DFT results

SevenNet-0 (machine-learned potential) gives Ga6AlP2As5 (space group R3m, rhombohedral) (-2% uniaxial deformation along [0001]) an average volume per atom of 22.7 Å^3/atom.

SevenNet-0 (machine-learned potential) gives Cs4GaVCl12 (space group R-3m) an average volume per atom of 32.6 Å^3/atom.

PBEsol gives Rh2Co3Cu3Al8 (space group Pmm2, orthorhombic) an average volume per atom of 12.3 Å^3/atom.

LDA gives Ag7Cd (space group Cmmm, orthorhombic) (-2% equibiaxial strain in (010)) an average volume per atom of 16.3 Å^3/atom.